Mg$_{2}$Hg$_{3}$Zn$_{3}$S$_{8}$ in P3m1 by PBEsol => bulk modulus B$_{0}$ 64 GPa
LuPb in Cmcm, on the lattice of ScPb by PBEsol => lowest optical phonon frequency at Γ (imaginary shown as negative) 39.81 cm^-1
KAsF4 in C2, +0.75% biaxial strain in the (001) plane by r2SCAN => E$_{strained}$ − E$_{unstrained}$ 0.184 meV atom⁻¹, half-trace of the in-plane stress tensor (compression negative) 0.229 GPa
LaTi2Ir3 in P4/mmm by r2SCAN => density of states N(E) averaged over approximately E$_{F}$ ± 0.4 eV 0.512 states/eV per atom, highest Gamma-point phonon wavenumber of the calculated cell 326.9 cm^-1
CuSnBi in F-43m by LDA => average volume per atom 23.2 Å³ per atom
Ti$_{2}$Ru$_{3}$AgAl$_{2}$ in I$\bar{4}$m2 by AM05 => density of states N(E) averaged over approximately E$_{F}$ ± 0.2 eV 0.409 states/eV per atom
Mg2Cd4SeTe5 in P3m1 by r2SCAN (remark: without LO-TO splitting) => maximum zone-center phonon frequency (no LO-TO splitting) 300 cm^-1
Zr6ZnSn in Pm-3 by PET-OMat-S (machine-learned potential) => lowest optical phonon frequency at Γ (imaginary shown as negative) 97.21 cm^-1
ZrMnCoGe in F$\bar{4}$3m, +1.5% biaxial strain in the (001) plane by PBEsol => average volume per atom 13.5 Å³ per atom
L21 Co$_{2}$MnGa, -2% biaxial strain in the (111) plane by TPSS => density of states N(E) averaged over approximately E$_{F}$ ± 0.2 eV 0.528 states/eV per atom, avg. Fermi velocity v$_{F}$ 2.008 10⁵ m/s, spin polarization P close to the Fermi level 74.13 %, maximum site-projected spin moment 2.620 μB; vs measured: unstrained Co2MnGa (L21, Fm-3m): ordered moment = 3 μB (for Mn)
CaZn$_{2}$GaSi in I$\bar{4}$m2 by SevenNet-0 (machine-learned potential) => lowest optical phonon frequency at Γ (imaginary shown as negative) 55.42 cm^-1
PbSn$_{5}$Se$_{6}$ in C2/m, +1.2% shear strain between [001] and [010] by r2SCAN => lowest optical phonon frequency at Γ (imaginary shown as negative) -51.98 cm^-1